Computed values

DFT (r2SCAN) gives orthorhombic PtIrScCa (Amm2, #38) (remark: doubtful: it relaxed to a cell whose proportions differ from the given one's by over 8%) a DOS within ~0.2 eV of EF of 0.269 states/eV per atom and a Fermi velocity averaged over the Fermi surface of 4.639 10⁵ m/s.